Simulation summary

According to DFT (LDA), double-layer MgBr2 with a 180° interlayer rotation and atomic planes stacked AbC CbA from bottom to top (stacking sequence read from the bottom up, capital letters denote anions) (remark: not checked against measurements) has an energy difference relative to the AbC AcB stacking configuration of 41.39 meV per unit cell and a vertical separation between the closest atomic planes of neighboring layers of 3.756 angstrom.